the reaction HCOOH* + O* → HCOO* + OH* on Ru(0001) precovered with 11.8 O per nm², 1.02 nm² cell
functional: RPBE//rev-vdW-DF2
activation barrier from the separately adsorbed reactants: 0.83 eV
reverse activation barrier from the separately adsorbed products: 0.75 eV
energy of the transition state less that on the clean surface, both relative to the gas: 1.87 eV

reaction Mo((CH3)3CN)2Cl2* + Zn* → Mo((CH3)3CN)2Cl* + ZnCl* on Mo(110)
functional: r2SCAN+rVV10//rev-vdW-DF2
remark: the same calculation in rev-vdW-DF2 missed its lab check
activation barrier from the separately adsorbed reactants: 0.60 eV